Calculated properties

CaCoNiSi₂ (space group P4₂/mmc) / PBEsol / mean atomic volume: 14.7 Å^3/atom